Calculated properties

[r2SCAN+U] BaCu4TiO(PO4)4 (P4212): magnetic moment = 0.00 Bohr magnetons per atom
[r2SCAN+U] monoclinic Pd3CuF9 (Cc, #9): magnetic moment = 0.00 Bohr magnetons per atom
[r2SCAN+U] infinite-layer FeSrO2: magnetic moment = 0.00 Bohr magnetons per atom
[r2SCAN+rVV10] monoclinic TcTl2KI8 (P2/m, #10): magnetic moment = 0.00 Bohr magnetons per atom
[r²SCAN] monoclinic UCr2Ag2Se6 (C2/m, #12): magnetic moment = 0.73 Bohr magnetons per atom
[r²SCAN] triclinic UEu2K4Ge4O16 (P-1, #2): magnetic moment = 0.44 Bohr magnetons per atom
[r²SCAN] C14 Mn2Ta: magnetic moment = 0.00 Bohr magnetons per atom
[r²SCAN] orthorhombic RuNi4Mo (Cmcm, #63): magnetic moment = 0.09 Bohr magnetons per atom
[r2SCAN+rVV10] monoclinic C18H12FeN5O3 (P21, #4): magnetic moment = 0.03 Bohr magnetons per atom
[r2SCAN+rVV10] Ag3OsBr6Cl2 (C2/m): magnetic moment = 0.00 Bohr magnetons per atom
[r²SCAN] cubic Laves phase Co2Sc: magnetic moment = 0.70 Bohr magnetons per atom
[r²SCAN] MgFe6Ge4 (R-3m): magnetic moment = 0.00 Bohr magnetons per atom